Simulation summary

We ran rev-vdW-DF2 on the band of the rock of CH3 bonded to N (mixed with the antisymmetric N-C stretch of CH3 bonded to N; the 2nd highest in wavenumber of 3 such; 8 modes per cell) at the reacting site before the step O-Mo(NMe2)3* → O-MoH(NMe2)2* + MeN=CH2 (earlier: Mo(NMe2)4 binds at O-H and loses NMe2 as HNMe2) on α-cristobalite SiO2(101) surface with 4.9 single silanol groups per nm² (supercell cross-section 1.6 nm²) (remark: not checked against measurements) and found that its absolute IR intensity A per cell (E-field perpendicular to the surface) is 97 km/mol.